According to PET-OMAD-S (machine-learned potential), NbMo$_{2}$Ir (Ama2, orthorhombic) has an average volume per atom of 15.6 Å³/atom. According to Stillinger-Weber (force field), Zn$_{6}$S$_{5}$Te (Cm, monoclinic) has a bulk elastic modulus of 89 GPa. At the HSE06 level, Hg$_{2}$Mg$_{3}$ZnS$_{4}$Se$_{2}$ (Pm, monoclinic) shows an enthalpy of formation of -1.00 eV atom⁻¹. At the SCAN level, Ga$_{5}$NP$_{4}$ (I$\bar{4}$, tetragonal) (in the Al$_{5}$NP$_{4}$ lattice) shows a calculated direct band gap of 1.782 eV. At the HSE06+D3 level, Sb$_{2}$S$_{2}$Se (R$\bar{3}$m, rhombohedral) shows an average volume per atom of 25.4 Å³/atom. According to r²SCAN, ordered Mg$_{0.25}$Cd$_{0.25}$Zn$_{0.5}$S (Cm, monoclinic) has a shortest Cd–X distance (X in the first shell) of 2.518 Å and a distance from Cd to its farthest first-shell neighbor of 2.534 Å. According to SevenNet-l3i5 (machine-learned potential), GaSi$_{5}$ (P$\bar{6}$m2, hexagonal) has an enthalpy of formation of 0.45 eV atom⁻¹. According to r²SCAN, Cd5HgS5Se (P3m1) (remark: doubtful) has a κ$_{ph}$ ∥ c at 300 K of 1.229 W/(m·K). At the r2SCAN+D3(BJ)-ATM level, ScCu$_{2}$GaO$_{4}$ (P$\bar{3}$m1, trigonal) shows an average volume per atom of 11.7 Å³/atom. According to MS1, ordered Mg$_{2}$Sn$_{0.5}$Ge$_{0.5}$O$_{4}$ (F$\bar{4}$3m, cubic) has an average volume per atom of 10.8 Å³/atom. At the mTASK level, La2Zn3 (P-3m1) (on the lattice of Sr2Zn3) shows a density of states N(E) averaged over approximately E$_{F}$ ± 0.2 eV of 0.719 states/eV per atom. At the RS-DDH level, NaBiTi$_{2}$O$_{6}$ (Pmm2, orthorhombic) shows a calculated energy band gap of 4.87 eV. In experiments on Na0.5Bi0.5TiO3 (alloy, R3c), the optical gap is 3.03 eV (ceramic, direct-gap Tauc plot, UV-visible Tauc plot). At the PBEsol level, Al5AsSb4 (R3m) (remark: without LO-TO splitting) shows a highest optical phonon frequency at Γ of 353 1/cm. At the r²SCAN level, K2Li2TiSe4 (C222) (+0.75% shear strain between [100] and [001]) shows a nearest-neighbor distance averaged over all atoms of 2.669 Å, a shortest K–X distance (X in the first shell) of 3.496 Å and a distance from K to its farthest first-shell neighbor of 3.974 Å. According to r²SCAN, Li$_{2}$SnI$_{4}$ (C2/m, monoclinic) has a total (electronic + ionic) dielectric constant of 16.9. According to HISS+SOC, Sr2CuInO3Te (P4/nmm) has a lowest optical-branch frequency at the BZ center (negative for an imaginary mode) of -72.38 1/cm.